Calculated properties

Within Stillinger-Weber (force field), Cd2S3Se2Zn3 [No. 160] is found to have an isotropic shear modulus μ (Hill approximation) of 33.26 GPa, a Hill Young's modulus EH of 86.72 GPa, a C11 of 123.4 GPa, a C12 of 50.57 GPa, a C13 of 47.82 GPa and a C33 of 123.2 GPa.
CaPdGeSi2 [I4mm] was studied in SCAN, where its average DOS within approximately ±0.2 eV of the Fermi level equals 0.282 states/eV per atom.
Within HSE06 hybrid DFT, NNi2Si2Sr [No. 139] (+1% uniaxial strain along [100]) is found to have an average DOS within approximately ±0.2 eV of the Fermi level of 0.236 states/eV per atom, a ΔE vs. the undeformed cell of 0.419 meV per atom and an axial stress under uniaxial loading (tensile positive) of 0.893 GPa.
Within HSEsol, As2Ga3Sb [No. 31] (on the lattice of Al3As2Sb) is found to have a calculated smallest direct gap of 0.547 eV.
Within LAK, Ba2MgOSr [No. 123] is found to have an average DOS within approximately ±0.4 eV of the Fermi level of 0.738 states/eV per atom.
Within rev-vdW-DF2, ScIn3AlN5 [R3m] (+1% uniaxial strain along [1-100]) is found to have a calculated band gap of 0.5 eV.
InSc2Zn [No. 123] (+4.5% shear strain between [100] and [001]) was studied in DFT (PBEsol) (remark: without LO-TO splitting), where its top zone-centre optical mode equals 229 1/cm.
Within DFT (PBEsol), Na2TlInI4 [P2/m] is found to have a polycrystalline shear wave velocity of 1.219 km s⁻¹ and a Debye temperature from elastic wave velocities of 122.2 K.
HgSe3TeZn3 [No. 160] was studied in r2SCAN meta-GGA, where its mh* (harmonic average over directions) equals 0.194 m_e.
Within HSE06 hybrid DFT, AgGaMgS3 [No. 8] is found to have a max. Γ phonon freq. (computed cell) of 394.8 1/cm.
BaGe2Sn3 [No. 191] was studied in WC, where its average DOS within approximately ±0.2 eV of the Fermi level equals 0.469 states/eV per atom.
Within DFT (PBEsol), AsPSiZn [No. 9] is found to have a formation energy per atom of -0.2 eV atom⁻¹.